When a (100)-oriented surface of Rh5In4Al in C2/m, monoclinic is calculated with r2SCAN+rVV10, the work function is 4.5 eV.

When MgHfB4 in Immm, orthorhombic is calculated with r²SCAN, the bulk modulus is 204 GPa.